According to r2SCAN, Ag₄Bi₂O₅ in Pnna has an electronic band gap at the r2SCAN level without SOC of 2.03 eV.